Calculated properties

| Formula | Symmetry | System | Functional | Result |
|---|---|---|---|---|
| TaW2 | No. 69 | - | PBE | density of electronic states g(E) within roughly 0.2 eV on either side of the Fermi level 0.444 states/eV per atom; average Fermi velocity 7.829 10⁵ m/s |
| CoNiSi2 | No. 4 | (001) slab, 8.8 Å thick film | PBEsol | density of electronic states g(E) within roughly 0.2 eV on either side of the Fermi level 0.492 states/eV per atom |